Simulation summary

Compound, System, Method, Remark, Result
amorphous SiO2 with 4.1 OH per nm², "reaction [CHO2]* + Hf(NMe2)4 → NMe2* + [CHO2]Hf(NMe2)3 (Hf(NMe2)4 = tetrakis(dimethylamido)hafnium) at a full inhibitor layer of HCOOH (bound by HCOOH + OH* → CHO2* + H2O; 4.1 per nm²), less one molecule per cell,, 1.45 nm² cell, gas at 10 Pa", transition-state theory on HSE06-D3(BJ)//r²SCAN+rVV10, not checked against measurements; a higher saddle may lie on the way; one patch of a glass that a learned potential made; the slab has a lower form; with estimated vibrations, log10(k/s⁻¹) from the adsorbed state at 250 °C 2.6
"Mo₂N(001) slab (β phase, Mo/N termination) with Mo(CO)₅ adsorbed", -, rev-vdW-DF2, this method missed its lab check, "E_f (vs. Mo(s), CH₄(g), H₂O(g), H₂(g)) 5.66 eV"
CH₃CHOH(ads) → CH₂CHOH(ads) + H(ads) on the Mo(110) surface, -, harmonic transition-state theory on RPBE//rev-vdW-DF2, -, "log10 k_fwd (s⁻¹) at 200 °C 8.8; log10 k_fwd (s⁻¹) at 300 °C 9.5; log10 k_fwd (s⁻¹) at 400 °C 10.0; common logarithm of the rate constant of the back reaction in s⁻¹ per site, at 300 °C and unit coverages 5.7"
amorphous InGaZnO₄ bearing 6.9 OH groups per square nanometer, "surface Ga atom (bonded to 3 O, and to O of the adsorbate; 1.3 Å below the adsorbate-free surface's top heavy atom) beside reacted hexafluoroacetylacetone (enol) (split into C5HF6O2 (on Ga) and H (on O)), θ = 0.86 nm⁻²", PBEsol ΔSCF on r²SCAN+rVV10 geometries, "its lab check passed, but had no case like this; one small patch, and a learned potential made the glass; the surface is metastable, as it has a lower form; other products may be lower", Ga 2p3/2 CLS relative to the substrate component 0.88 eV